[LAK ΔSCF on r2SCAN geometries] amorphous indium-gallium oxide (1:1 In:Ga), In atom (neighbours O at 2.00, 2.05, 2.07 and 2.11 Å; nearest metal In at 3.16 Å; 2.55 Å from the defect) at interstitial H (charge +1; as a hydroxyl; nearest metals In at 2.6 Å, In at 2.7 Å, Ga at 2.8 Å, In at 2.8 Å and Ga at 2.9 Å) (remark: not checked against measurements; a learned potential made the glass; without the cell's charged background, about 0.2 eV higher per unit of positive charge): core-electron binding energy shift ΔCEBE of In 3d from the In mean in the defect-free film = 0.15 eV
[PBEsol ΔSCF on r2SCAN geometries] diamond cubic Si, carbon-indium pair (Cᵢ–In_{Si}), charge -1, atom: In with 5 Si at 2.54 to 3.06 Å, part of the defect (remark: such values missed their lab check, which had only other elements; one k-point can split like atoms by about 0.3 eV): In 3d binding energy minus that of indium substituting for silicon in charge state -1 = 0.41 eV
[LAK ΔSCF on r2SCAN geometries] non-crystalline In–Ga–Zn oxide with [In]:[Ga]:[Zn] = 4:1:1, In atom (with a share of the trapped electrons; neighbours O at 2.13, 2.16, 2.18 and 2.23 Å; nearest metal Zn at 3.03 Å; 1.96 Å from the defect) at an O vacancy (charge 0; the missing O was bonded to 3 In and 1 Zn; nearest metals Zn at 1.9 Å, In at 2.0 Å, In at 2.1 Å, In at 2.3 Å and In at 3.7 Å) (remark: not checked against measurements; a learned potential made the glass; it may ionize in a larger cell): core-electron binding energy shift ΔCEBE of In 3d from the In mean in the defect-free film = -0.51 eV
[LAK ΔSCF on r2SCAN geometries] amorphous In-Ga-Zn oxide (In:Ga:Zn = 10:1:1), In atom (with a share of the trapped electrons; neighbours O at 2.08, 2.11 and 2.17 Å; nearest metal In at 2.69 Å; 2.64 Å from the defect) at an O vacancy holding one H (charge -1; as H on metal; the missing O was bonded to 3 In; nearest metals In at 2.1 Å, In at 2.2 Å, In at 2.3 Å, In at 2.6 Å and In at 3.6 Å) (remark: not checked against measurements; a learned potential made the glass; it may ionize in a larger cell; metals trap two of the electrons, and in HSE06 such forms are almost never as stable as charge +1; without the cell's charged background, about 0.2 eV higher per unit of positive charge): core-electron binding energy shift ΔCEBE of In 3d from the In mean in the defect-free film = -0.18 eV
[r2SCAN ΔSCF] InGaZnO₄ (P2/m, #10), vacancy-aluminum pair (V_{O}–Al_{Ga}), Ga and Zn ordered in rows, charge +2, on the O site with 1 Ga at 1.94 Å and 3 In at 2.21 to 2.23 Å, atom: In with 5 O at 2.10 to 2.20 Å, 2.4 Å from the defect (remark: such values missed their lab check, which had only other elements): indium 3d core-electron binding energy minus its value at the same site in the defect-free lattice = 0.93 eV, In 3d core-level shift with respect to the site-averaged pristine bulk value = 0.95 eV, initial-state component of the indium 3d XPS chemical shift, referenced to the same crystallographic site in the defect-free host = 0.99 eV, ΔEB(In 3d) due to final-state effects (vs. the same site in the pristine host) = -0.06 eV
[LAK ΔSCF on r2SCAN geometries] non-crystalline In–Ga–Zn oxide with [In]:[Ga]:[Zn] = 5:1:6, random atom, defect-free (remark: not checked against measurements; a learned potential made the glass): In 3d XPS binding-energy shift from the element's mean in the defect-free film (8-site average) = -0.04 eV, In 3d chemical shift with respect to the average In 3d binding energy in the defect-free film, lowest of 8 sites = -0.42 eV, XPS binding-energy shift of In 3d from the indium average in the defect-free film (highest value among 8 sites) = 0.16 eV, 1σ spread of the In 3d core-level binding-energy shift over 8 sites = 0.20 eV, ΔEB(In 3d) relative to the In average in the defect-free film (mean of the 4 sites coordinated to 5 O) = -0.03 eV, ΔEB(In 3d) relative to the In average in the defect-free film (mean of the 4 sites coordinated to 6 O) = -0.05 eV
[HSE06 ΔSCF on r2SCAN geometries] non-crystalline In–Ga–Zn oxide with [In]:[Ga]:[Zn] = 2:2:1, In atom (neighbours O at 2.12, 2.13, 2.18, 2.20 and 2.34 Å; H at 1.86 Å; nearest metal In at 3.04 Å; 1.86 Å from the defect) at interstitial H (charge -1; as H on metal; nearest metals In at 1.9 Å, In at 2.0 Å, Ga at 2.6 Å, Ga at 3.1 Å and In at 3.1 Å) (remark: not checked against measurements; a learned potential made the glass; usually not the lowest form at this charge; without the cell's charged background, about 0.2 eV higher per unit of positive charge): core-electron binding energy shift ΔCEBE of In 3d from the In mean in the defect-free film = -0.26 eV
[LAK ΔSCF on r2SCAN geometries] amorphous In-Ga oxide (In:Ga = 1:2), In atom (with a share of the trapped electrons; neighbours O at 2.13, 2.21, 2.27 and 2.57 Å; nearest metal In at 3.15 Å; 2.41 Å from the defect) at interstitial H (charge -1; as a hydroxyl; nearest metals In at 2.4 Å, In at 2.7 Å, In at 2.7 Å, In at 2.8 Å and In at 3.0 Å) (remark: not checked against measurements; a learned potential made the glass; it may ionize in a larger cell; metals trap two of the electrons, and in HSE06 such forms are almost never as stable as charge +1; includes a lasting rearrangement of the glass; without the cell's charged background, about 0.2 eV higher per unit of positive charge): core-electron binding energy shift ΔCEBE of In 3d from the In mean in the defect-free film = -0.97 eV
[HSE06 ΔSCF] all-amorphous Al₂O₃-on-InGaZnO₄ stack, In atom (bonded to 5 O at 2.12 to 2.35 Å and 1 N at 2.26 Å; bonded to the added N; 1.0 Å into the amorphous InGaZnO4 from the interface) at an O vacancy with added NH (charge +2; 1.4 Å into the amorphous InGaZnO4 from the interface) in a stack (remark: atoms' shifts narrowly missed their lab check; one small model of the interface; includes a wider rearrangement of the stack; the passivant doesn't stay bonded at the defect): In 3d chemical shift relative to the same atom in the absence of the defect = 0.28 eV
[r2SCAN ΔSCF] amorphous In-Ga-Zn oxide (In:Ga:Zn = 3:1:2), In atom (neighbours O at 2.11, 2.13, 2.27, 2.30 and 2.34 Å; H at 1.85 Å; nearest metal Zn at 3.05 Å; 1.85 Å from the defect) at an O vacancy holding one H (charge -1; as H on metal; the missing O was bonded to 4 In; nearest metals In at 1.9 Å, In at 2.0 Å, In at 2.3 Å, In at 2.3 Å and Ga at 3.5 Å) (remark: not checked against measurements; a learned potential made the glass; metals trap two of the electrons, and in HSE06 such forms are almost never as stable as charge +1; without the cell's charged background, about 0.2 eV higher per unit of positive charge): core-electron binding energy shift ΔCEBE of In 3d from the In mean in the defect-free film = 0.12 eV
[HSE06 ΔSCF on r2SCAN geometries] amorphous In2O3, In atom (neighbours O at 2.06, 2.13, 2.13, 2.23 and 2.51 Å; H at 1.79 Å; nearest metal In at 3.16 Å; 1.79 Å from the defect) at interstitial H (charge -1; as H on metal; nearest metals In at 1.8 Å, In at 1.9 Å, In at 2.8 Å, In at 2.9 Å and In at 3.5 Å) (remark: not checked against measurements; a learned potential made the glass; usually not the lowest form at this charge; without the cell's charged background, about 0.2 eV higher per unit of positive charge): core-electron binding energy shift ΔCEBE of In 3d from the In mean in the defect-free film = -0.27 eV
[r2SCAN ΔSCF] amorphous indium-zinc oxide (1:2 In:Zn), In atom (with a share of the trapped electrons; neighbours O at 2.14, 2.15 and 2.17 Å; nearest metal Zn at 2.63 Å; 1.3 Å from the defect) at an O vacancy (charge 0; the missing O was bonded to 1 In and 3 Zn; nearest metals In at 1.3 Å, Zn at 1.7 Å, Zn at 2.4 Å, Zn at 2.6 Å and Zn at 3.5 Å) (remark: not checked against measurements; a learned potential made the glass): core-electron binding energy shift ΔCEBE of In 3d from the In mean in the defect-free film = 0.26 eV